First-principles data

C4H9NSe3 (space group P212121) was studied in r2SCAN+D3(BJ), where its calculated minimum direct band gap equals 1.227 eV.